Compound, Case, Method, Remark, XPS chemical shift of Ni 2p3/2 from the substrate component [eV], "Ni 2p3/2 CLS in the initial-state approximation, relative to the substrate peak [eV]", "Ni 2p3/2 XPS shift due to final-state effects, measured from the substrate's own peak [eV]"
pristine (010) facet of Pnma NiSi (smallest lattice constant b), "surface Ni atom (bonded to 4 Si, and to O of the adsorbate; 0.1 Å above the adsorbate-free surface's top heavy atom) beside intact adsorbed HCOOH, coverage 0.89 per nm²", r2SCAN ΔSCF on r2SCAN+rVV10 geometries, "its lab check passed, but had no case like this; the thin slab distorts; the surface is metastable, as it has a lower form", -0.98, -0.91, -0.07